First-principles data

the transition state of the gas-phase ligand exchange Mo(CH2CHCH2)Cp(CO)2 + AlCl3 → Mo(CH2CHCH2)Cl(CO)2 + AlCpCl2 (elementary reaction 1 of 2 in the spin-singlet route) was studied in ωB97X-D3(BJ), where its imaginary frequency ν‡ (absolute value) equals 76 cm⁻¹ and its Hirshfeld charge of the first reactant fragment equals 0.30 e.
Within ωB97X-D3(BJ), the transition state of the gas-phase protolysis MoH2Cp2 + N2H4 → MoH(NH2NH)Cp2 + H2 (elementary reaction 1 of 2 in the spin-singlet route) is found to have an imaginary frequency ν‡ (absolute value) of 424 cm⁻¹ and a Hirshfeld charge of the first reactant fragment of -0.06 e.